First-principles data

Task: estimate the DFT (r2SCAN) result for BeTe (F-43m) (in shear on (111) along [-1-12], other stresses relaxed) (remark: not checked against measurements).
Answer: engineering shear strain γ at the ideal shear strength 29.8 %

Q: What does r2SCAN on r2SCAN+rVV10 geometries give for an F atom (in F3S, which has no bond to the surface; bonded to S; one of 3 alike) of reacted SF6 (split into F3S (with no bond to the surface) and 3 × F (on Cu)) on clean (100) surface of copper (coverage 0.99 per nm²) (remark: other products may be lower; a charge-transfer final state, so the main line may lie higher)?
A: The F Bader charge (core-hole state, incl. hole charge) is 0.01 e and the Bader electrons gained by the adsorbate upon core-hole creation (overestimates the charge transfer) is 0.68.

Task: estimate the DFT (r2SCAN) result for H diffusing interstitially in Ta (P4₂/mnm) (remark: this method missed its lab check on activation energies).
Answer: activation energy for migration along [001] neglecting zero-point energy 0.49 eV and [001] migration barrier ΔE_mig including zero-point vibrational energy (ZPVE) 0.47 eV

Q: What does r2SCAN ΔSCF on r2SCAN+rVV10 geometries give for a C atom (bonded to 3 H and Ga) of intact adsorbed GaMe3 on (0001)-oriented AlN with three-quarters of a monolayer of fluorine atoms, referenced to the topmost aluminum layer (coverage 1.00 per nm²) (remark: not checked against measurements; the slab has an unscreened polarization field; at best metastable, as a reacted form is lower; a bond of the surface opens)?
A: The C 1s core-level shift relative to C bonded to 3 H and Ga in gas-phase GaMe3 is -0.05 eV, the carbon 1s initial-state core-level shift relative to C bonded to 3 H and Ga in gaseous GaMe3 is 0.86 eV and the final-state (screening) contribution to the C 1s core-level shift relative to C bonded to 3 H and Ga in gaseous GaMe3 is -0.91 eV.

Task: estimate the r2SCAN molecular dynamics result for the recoil ejection of F from the surface of F-modified Mo(100) (5.1 F nm⁻² added to the bare surface) (kick along the outward normal to the F atom, which has 2 F-Mo bonds to the surface and is outermost, 0.79 nm² cell at 0 K) (remark: not checked against measurements; the fragment may still share charge with the slab where its flight was stopped; r2SCAN probably overstates the slab's magnetism).
Answer: outward kinetic energy of the emitted fluorine atom far from the surface, estimated for a recoil of 6.045 eV 0.22 eV

Q: What does ωB97M-V/SMD//B3LYP-D4 give for IM3 in the aqueous-phase attack of NH₃ on the Si-N bond of Si(NHSiH₃)₃-NH₂ (Si₃N₄ cluster model) (3 further explicit waters, etchant at 1 mol/L, associative path; at this point: adduct)?
A: The Wiberg index of the scissile Si–N bond to the leaving group is 0.40, the partial charge on the central Si from IAO population analysis is 1.66 e, the IAO charge q(N) of the leaving atom is -0.74 e and the Wiberg bond index of the newly formed Si–O bond is 0.52.

Q: What does harmonic transition-state theory on r2SCAN+rVV10//rev-vdW-DF2 give for N$_{2}$H$_{4}$* → 2 NH$_{2}$* on acac-precovered Ir(111) (1.9 acac/nm²) (1.61 nm² cell, acac: acetylacetonate) (remark: the same calculation in rev-vdW-DF2 missed its lab check on clean surfaces' barriers; any barrier to entering the layer is left out)?
A: The log10 of the probability of reaction per impinging gas molecule at 300 °C, provided the layer does not block it is 0.0.

Q: What does binary-encounter-Bethe (BEB) theory on G0W0 levels//ωB97X-D3(BJ) give for gaseous GeH3Me (name: methylgermane) (remark: not checked against measurements)?
A: The Maxwellian electron-impact ionization rate coefficient at Te = 2 eV is 1.5e-16 m³/s, the Maxwellian electron-impact ionization rate coefficient at Te = 3 eV is 1.5e-15 m³/s, the Maxwellian electron-impact ionization rate coefficient at Te = 5 eV is 1.1e-14 m³/s and the Maxwellian electron-impact ionization rate coefficient at Te = 10 eV is 5.9e-14 m³/s.

Task: estimate the DFT (r2SCAN) result for interstitial H in amorphous In2O3 (in cells of 150 atoms) (Fermi level at the conduction band minimum, against ½H2) (remark: a learned potential made the glass; not checked against measurements).
Answer: standard deviation among samples of the formation energy at the energetically most favorable site, charge +1 0.10 eV and standard deviation of the per-sample minimum formation energy over sites for q = -1 (non-hydride configurations excluded at q = -1) 0.22 eV

Q: What does binary-encounter-Bethe (BEB) theory on G0W0 levels//ωB97X-D3(BJ) give for gaseous SnMe(NH2)3 (name: triamido(methyl)tin) (remark: not checked against measurements)?
A: The total ionisation cross section σ_ion for 70 eV electrons is 15.9 Å², the total ionisation cross section σ_ion for 100 eV electrons is 15.3 Å², the total ionisation cross section σ_ion for 200 eV electrons is 12.0 Å², the total ionisation cross section σ_ion for 500 eV electrons is 6.99 Å² and the total ionisation cross section σ_ion for 1000 eV electrons is 4.21 Å².

Q: What does DFT (r2SCAN) give for a Ge dangling bond (backed by two Ge and one Si) with added OH near the interface of SiO2 on relaxed Si0.25Ge0.75(001) (0.5 Å into the Si0.25Ge0.75 from interface 2) (remark: one site in one model; this method missed its lab check)?
A: The bond length O-H (q = 0) is 0.964 angstrom, the harmonic wavenumber of the O-H stretching vibration for charge state 0 is 3778 cm⁻¹, the anharmonic O-H stretch wavenumber, charge state 0 is 3608 cm⁻¹, the harmonic O-D stretch wavenumber at charge state 0 is 2751 cm⁻¹ and the O-D stretch frequency including anharmonicity, defect charge 0 is 2660 cm⁻¹.

Q: What does r2SCAN+rVV10 give for the ligand transfer F* + SiCl4 → Cl* + SiFCl3, which hands Cl to a top Ga atom (originally bonded to 5 F) on amorphous GaF3 (1.39 nm² cell) (remark: one site of one small amorphous model)?
A: The q_Bader(F, reacting atom) at the TS is -0.77 e, the q_Bader(Ga, reacting atom) at the TS is 2.15 e, the q_Bader(Si, reacting atom) at the TS is 3.02 e and the q_Bader(Cl, reacting atom) at the TS is -0.65 e.

Task: estimate the ωB97X-D3(BJ) result for the gas-phase ligand exchange Rh(acac)(cod) + Al(CH3)2Cl → Rh(cod)Cl + Al(acac)(CH3)2 (acac: acetylacetonate, cod: 1,5-cyclooctadiene).
Answer: reaction entropy ΔSr (298 K, 1 bar) 7.3 J/(mol K) and zero-point energy correction to the reaction enthalpy 0.1 kJ/mol

Q: What does LAK on r2SCAN geometries give for an O atom (bonded to 3 In and 1 Zn; 3.81 Å from the defect) at an O vacancy holding two H (charge 0; as two H on metals; the missing O was bonded to 4 In; nearest metals In at 2.1 Å, In at 2.3 Å, In at 2.4 Å, In at 2.8 Å and Zn at 3.7 Å) in amorphous indium-zinc oxide (2:1 In:Zn) (remark: such values missed their lab check; a learned potential made the glass)?
A: The C_Q (e²qQ/h) of ¹⁷O is 1.69 MHz.

Q: What does DFT (r2SCAN) give for an As vacancy with added 2 F near the interface of Al2O3 on Ga-terminated GaAs(001) (1.7 Å into the GaAs from interface 1, the upper cation-terminated (001) face of GaAs against Al2O3) (remark: one site in one model; shallow levels aren't counted)?
A: The equilibrium charge state with EF = E_VBM of GaAs is 1 e and the stable defect charge state at EF = EC of GaAs is -1 e.

Q: What does transition-state theory with Eckart tunneling on CCSD(T)//ωB97X-D3(BJ) give for the gas-phase oxidative-addition pathway from PtCl₂(CO)₂ + HF to PtHCl₂F(CO)₂ (remark: the same calculation in ωB97M-V missed its lab check on rates; a far lower saddle may exist; may be far slower at low pressure; its basis overbinds saddles with such heavy atoms, so the barrier is probably too low)?
A: The log10(k∞/cm³ molecule⁻¹ s⁻¹) at 100 °C is -54.9, the log10(k∞/cm³ molecule⁻¹ s⁻¹) at 200 °C is -46.1, the log10(k∞/cm³ molecule⁻¹ s⁻¹) at 300 °C is -40.2 and the log10(k∞/cm³ molecule⁻¹ s⁻¹) at 400 °C is -36.1.